Simulation summary

We ran transition-state theory on r2SCAN+rVV10 on the reaction N-TiI3* + NH3 → N-TiI2(NH2)* + HI (co-reactant's ligand exchange; following N-H* + TiI4 → N-TiI3* + HI; the grafted Ti is bonded to one N and two NH of the surface) on TiN(111) with a full monolayer of NH in the next-layer N positions (0.93 nm² simulation cell) (remark: this method missed its lab check on barriers; a higher saddle may lie on the way; the products lie above the transition state; the reference surface isn't in its lowest form) and found that its lg(k/s⁻¹), adsorbed state → TS, at 300 °C is -2.1 and its lg(k/s⁻¹), adsorbed state → TS, at 400 °C is 0.0.